First-principles data

Formula; Symmetry; Theory; Remark; Total magnetic moment per atom [Bohr magnetons per atom]
LiV4O10; C2/m; DFT (r2SCAN); the magnetic order is undecided; 0.00